Crystal & Symmetry & Case & Theory & Remark & Result \\
\hline
bare Ta(110) & - & surface Ta atom (bonded to H and 10 Ta; level with the adsorbate-free surface's top heavy atom; one of 2 alike) beside reacted OH (split into O (on Ta) and H (on Ta)), coverage 0.81 per nm² & r2SCAN on r2SCAN+rVV10 geometries & other products may be lower & ground-state QTAIM charge of Ta 0.05 e; final-state partial charge on Ta from Bader analysis, including the charge of the core hole -0.63 e; CLS_max − CLS_min for Ta 4f7/2 over like atoms (initial state) 0.05 eV \\
m-HfO$_{2}$(001) between two TaN(001) contacts & - & Ta atom (bonded to 5 N at 2.08 to 2.75 Å and 1 Cl at 2.48 Å; bonded to the added Cl; in the electrode's outer plane) at Cl on O's site (2.2 Å into the monoclinic HfO2(001) from the electrode's outer plane) in a stack & r2SCAN & one small model of the interface; the stack has a lower, rebuilt form & ground-state QTAIM charge of Ta 1.96 e \\
an extra Ta atom in amorphous Ni55W45 & - & relaxed from the largest voids, mean over sites & r2SCAN & a learned potential made the glass & Ta Bader charge at the local minimum 1.10 e; V$_{B}$(Ta), relaxed site 13.5 Å³; local moment on the Ta atom at its resting site 0 μ_B; nearest-neighbor distance of Ta in the relaxed structure 2.48 Å \\
TiSi & No. 62 & one extra Ta atom, occupying a Ti site after displacing its Ti atom & r2SCAN & - & QTAIM atomic charge q(Ta) 0.58 e; μ(Ta) 0.04 μ_B; relaxation volume ΔV$_{rel}$ 26.4 Å³; d$_{min}$(Ta-Si) 2.49 Å; d$_{min}$(Ta-Ti) 2.58 Å \\